Computed values

HSE06 on r2SCAN geometries run on gallium zinc oxide (amorphous, 1 Ga per 2 Zn), Zn atom (bonded to 4 O; to 5 O without the defect; 3.29 Å from the defect) at an O vacancy (charge +2; the missing O was bonded to 1 Ga and 3 Zn; nearest metals Zn at 2.1 Å, Zn at 2.3 Å, Zn at 2.5 Å, Ga at 3.1 Å and Zn at 3.3 Å) (remark: such values missed their lab check; a learned potential made the glass; includes a lasting rearrangement of the glass) finished: C_Q(⁶⁷Zn) = 34.4 MHz
HSE06 on r2SCAN geometries run on indium zinc oxide (amorphous, 1 In per 5 Zn), Zn atom (bonded to 5 O at 1.95 to 2.33 Å), defect-free, quenched sample 6 (remark: such values missed their lab check; a learned potential made the glass) finished: C_Q(⁶⁷Zn) = -16.4 MHz